[PET-OMat-S (machine-learned potential)] ordered AlAs0.25Sb0.75 (#25): lowest q = 0 optical phonon frequency ν_opt (minus sign if imaginary) = 59.38 1/cm
[SOGGA] BaSi2 (P4332), -1.2% biaxial strain in the (001) plane: lowest q = 0 optical phonon frequency ν_opt (minus sign if imaginary) = 56.84 1/cm
[GAM] Ir4NiAu (#123): lowest q = 0 optical phonon frequency ν_opt (minus sign if imaginary) = 56.44 1/cm
[DFT-r2SCAN] ZnVO3 (#63): lowest q = 0 optical phonon frequency ν_opt (minus sign if imaginary) = 80.98 1/cm
[MACE-MPA-0 (machine-learned potential)] Rb2Ga2SiGe (#187): lowest q = 0 optical phonon frequency ν_opt (minus sign if imaginary) = 46.59 1/cm
[DFT-HSE06] Al4N3P (Pm), +1.5% biaxial strain in the (001) plane: lowest q = 0 optical phonon frequency ν_opt (minus sign if imaginary) = 171.0 1/cm
[DFT-r2SCAN] zinc-blende BeSe, +1.5% (001) biaxial strain: lowest q = 0 optical phonon frequency ν_opt (minus sign if imaginary) = 479.8 1/cm, mean κ_lat (T = 300 K) = 92.42 W/m-K, lattice contribution to the thermal conductivity normal to the c axis at 300 K = 92.97 W/m-K, lattice thermal conductivity in the c direction at 300 K = 91.31 W/m-K, lattice thermal conductivity (κxx + κyy + κzz)/3 at 300 K with one isotope per element = 207.4 W/m-K
[DFT-r2SCAN] In3Ga3Sb2P4 (#8), +1.6% (001) biaxial strain, out-of-plane dimension fixed: lowest q = 0 optical phonon frequency ν_opt (minus sign if imaginary) = 38.66 1/cm